DFT results

SrNiGa in P4/nmm; r2SCAN meta-GGA; reflectance at a wavelength of 450 nm 47 %; reflectance at a wavelength of 550 nm 49 %; reflectance at a wavelength of 633 nm 50 %; reflectance at a wavelength of 650 nm 50 %
Ba$_2$SrZn$_3$ in P4/mmm; r2SCAN meta-GGA; reflectance at a wavelength of 450 nm 65 %; reflectance at a wavelength of 550 nm 59 %; reflectance at a wavelength of 633 nm 58 %; reflectance at a wavelength of 650 nm 57 %
Mg$_4$NiCu in P6$_2$22; r2SCAN meta-GGA; reflectance at a wavelength of 450 nm 73 %; reflectance at a wavelength of 550 nm 72 %; reflectance at a wavelength of 633 nm 74 %; reflectance at a wavelength of 650 nm 74 %
Ti$_3$VGe$_2$C$_2$ in P3m1; r2SCAN meta-GGA; reflectance at a wavelength of 450 nm 47 %; reflectance at a wavelength of 550 nm 48 %; reflectance at a wavelength of 633 nm 47 %; reflectance at a wavelength of 650 nm 48 %
NiPd$_2$B in Pmma; r2SCAN meta-GGA; reflectance at a wavelength of 450 nm 54 %; reflectance at a wavelength of 550 nm 61 %; reflectance at a wavelength of 633 nm 61 %; reflectance at a wavelength of 650 nm 62 %
LaCu$_2$Si in P6$_3$/mmc; r2SCAN meta-GGA; reflectance at a wavelength of 450 nm 44 %; reflectance at a wavelength of 550 nm 52 %; reflectance at a wavelength of 633 nm 48 %; reflectance at a wavelength of 650 nm 49 %
Pd8AlGe2 in Immm; r2SCAN meta-GGA; reflectance at a wavelength of 450 nm 58 %; reflectance at a wavelength of 550 nm 60 %; reflectance at a wavelength of 633 nm 62 %; reflectance at a wavelength of 650 nm 62 %
Ni$_4$AgIn in F-43m; r2SCAN meta-GGA; reflectance at a wavelength of 450 nm 53 %; reflectance at a wavelength of 550 nm 64 %; reflectance at a wavelength of 633 nm 66 %; reflectance at a wavelength of 650 nm 66 %
Hf2NiSi3 in Fmmm; r2SCAN meta-GGA; reflectance at a wavelength of 450 nm 51 %; reflectance at a wavelength of 550 nm 50 %; reflectance at a wavelength of 633 nm 50 %; reflectance at a wavelength of 650 nm 49 %
MgIn$_4$Ga in C2/m; r2SCAN meta-GGA; reflectance at a wavelength of 450 nm 90 %; reflectance at a wavelength of 550 nm 89 %; reflectance at a wavelength of 633 nm 90 %; reflectance at a wavelength of 650 nm 90 %
NbW$_2$B$_4$ in Immm; r2SCAN meta-GGA; reflectance at a wavelength of 450 nm 58 %; reflectance at a wavelength of 550 nm 68 %; reflectance at a wavelength of 633 nm 70 %; reflectance at a wavelength of 650 nm 70 %
Au$_6$SiBi$_2$ in Fm-3m; r2SCAN meta-GGA; reflectance at a wavelength of 450 nm 62 %; reflectance at a wavelength of 550 nm 69 %; reflectance at a wavelength of 633 nm 68 %; reflectance at a wavelength of 650 nm 67 %
Zr$_6$Bi$_2$Sb in P-62m; r2SCAN meta-GGA; reflectance at a wavelength of 450 nm 37 %; reflectance at a wavelength of 550 nm 53 %; reflectance at a wavelength of 633 nm 59 %; reflectance at a wavelength of 650 nm 61 %
Ca$_2$PdCu$_4$Ge$_3$ in P-4m2; r2SCAN meta-GGA; reflectance at a wavelength of 450 nm 47 %; reflectance at a wavelength of 550 nm 57 %; reflectance at a wavelength of 633 nm 65 %; reflectance at a wavelength of 650 nm 65 %
AgAuTe$_4$ in P2/c; r²SCAN+rVV10; reflectance at a wavelength of 450 nm 52 %; reflectance at a wavelength of 550 nm 56 %; reflectance at a wavelength of 633 nm 53 %; reflectance at a wavelength of 650 nm 52 %
Sc$_2$GaBi in Cmcm; r2SCAN meta-GGA; reflectance at a wavelength of 450 nm 41 %; reflectance at a wavelength of 550 nm 48 %; reflectance at a wavelength of 633 nm 49 %; reflectance at a wavelength of 650 nm 49 %
Ni$_2$GaGe in P2$_1$; r2SCAN meta-GGA; reflectance at a wavelength of 450 nm 48 %; reflectance at a wavelength of 550 nm 54 %; reflectance at a wavelength of 633 nm 57 %; reflectance at a wavelength of 650 nm 58 %
NbVW2 in F-43m; r2SCAN meta-GGA; reflectance at a wavelength of 450 nm 56 %; reflectance at a wavelength of 550 nm 56 %; reflectance at a wavelength of 633 nm 55 %; reflectance at a wavelength of 650 nm 55 %
Cs$_2$HgCl in Cmcm; r²SCAN+rVV10; reflectance at a wavelength of 450 nm 6 %; reflectance at a wavelength of 550 nm 11 %; reflectance at a wavelength of 633 nm 18 %; reflectance at a wavelength of 650 nm 18 %
Sr3In2Sn3 in Cmcm; r2SCAN meta-GGA; reflectance at a wavelength of 450 nm 59 %; reflectance at a wavelength of 550 nm 56 %; reflectance at a wavelength of 633 nm 53 %; reflectance at a wavelength of 650 nm 52 %
ScRhPt6 in P4/mmm; r2SCAN meta-GGA; reflectance at a wavelength of 450 nm 64 %; reflectance at a wavelength of 550 nm 65 %; reflectance at a wavelength of 633 nm 61 %; reflectance at a wavelength of 650 nm 61 %
Mg$_2$Pb in Pnma; r2SCAN meta-GGA; reflectance at a wavelength of 450 nm 69 %; reflectance at a wavelength of 550 nm 67 %; reflectance at a wavelength of 633 nm 63 %; reflectance at a wavelength of 650 nm 62 %
Pd5AlSn in P4/mmm; r2SCAN meta-GGA; reflectance at a wavelength of 450 nm 55 %; reflectance at a wavelength of 550 nm 58 %; reflectance at a wavelength of 633 nm 62 %; reflectance at a wavelength of 650 nm 63 %
Y$_4$PtPS$_2$ in P2/m; r2SCAN meta-GGA; reflectance at a wavelength of 450 nm 30 %; reflectance at a wavelength of 550 nm 26 %; reflectance at a wavelength of 633 nm 19 %; reflectance at a wavelength of 650 nm 20 %